Calculated properties

According to MACE-MPA-0 (machine-learned potential), Fe<sub>5</sub>CoNi<sub>4</sub> (P2/m, No. 10) has a bulk modulus of 168 GPa. According to PBE+D3(BJ), an atomically thin sheet of ordered WS<sub>1.5</sub>Se<sub>0.5</sub> (Cm, No. 8) (1 layer) has a cleavage energy of 0.56 J/m². At the PET-OMat-S (machine-learned potential) level, a neutral N interstitial in YScGaN3 (P3m1) (24-atom cell, from the pure elements) shows a formation energy of 2.82 eV. According to GFN1-xTB (tight binding), phosphorus incorporated on the selenium sublattice (P<sub>Se</sub>) (next to 2 Mo and 1 W) in WMoS<sub>3</sub>Se (Pm, No. 6) (1 in 4) has a calculated widest gap near the Fermi level of 0.826 eV and a calculated gap between filled and empty levels of 0.000 eV. At the MACE-MPA-0+D3(BJ) (machine-learned potential) level, the GeS<sub>2</sub>(10-10) surface (P3<sub>2</sub>21, No. 154) (11.5 Å film) shows a surface energy of 0.21 J/m². At the RPBE level, ordered Ga<sub>0.5</sub>Al<sub>0.5</sub>Bi (P3m1, No. 156) (under +2% of biaxial strain in the (0001) plane) shows a density of states within about 0.4 eV of the Fermi level of 0.074 states/eV per atom. At the MACE-MPA-0 (machine-learned potential) level, a neutral titanium vacancy defect (Vac<sub>Ti</sub>) in Ba<sub>2</sub>ZrTiO<sub>6</sub> (Fm-3m, No. 225) (40-atom cell, from the pure elements) shows a formation energy of 14.74 eV. According to rVV10, 1T-Sc<sub>2</sub>CCl<sub>2</sub> has a volume of 18.3 Å³ per atom. At the DFT (LDA) level, a neutral Ge-on-Se antisite (site 4 of 4) in a sheet of GeSb2Se4 (28-atom cell) (remark: doubtful) shows a work function of 5.21 eV. At the DFT (LDA) level, ordered AlAs<sub>0.75</sub>P<sub>0.25</sub> (P-43m, No. 215) (remark: doubtful) shows a static dielectric constant of 11.2. At the DFT-PBEsol level, Zn<sub>2</sub>Al<sub>3</sub> (C2/m, No. 12) shows a lattice constant a of 4.812 Å, a lattice constant b of 14.20 Å and a lattice constant c of 2.780 Å. According to PBE+D3(BJ), the ordered K<sub>0.8</sub>Na<sub>0.2</sub>Cl(100) surface (C2/m, No. 12) (6.4 Å film) has an ionization energy of 4.97 eV. At the DFT (r2SCAN) level, the rutile VO<sub>2</sub>(001) surface (P4<sub>2</sub>/mnm, No. 136) (5.7 Å film) (remark: doubtful: it includes the strain energy of another functional's geometry) shows a surface energy of 1.28 J/m². According to DFT-PBE, the ordered PdGe<sub>0.5</sub>Si<sub>0.5</sub>(100) surface (Pmn2<sub>1</sub>, No. 31) (5.2 Å film) has a density of states within about 0.2 eV of the Fermi level of 0.375 states/eV per atom. According to DFT-PBE, the Fe<sub>3</sub>PtPd<sub>2</sub>(110) surface (P4/mmm, No. 123) (7.7 Å film) has a mean distance to the nearest neighbour of 2.605 Å, a distance between the film's outermost nuclei of 5.815 Å and a shortest distance between two atoms of 2.565 Å. According to DFT-PBE, the HfN(10-10) surface (P6<sub>3</sub>/mmc, No. 194) (5.5 Å film) has a mean distance to the nearest neighbour of 2.184 Å, a distance between the film's outermost nuclei of 4.019 Å and a shortest distance between two atoms of 2.163 Å.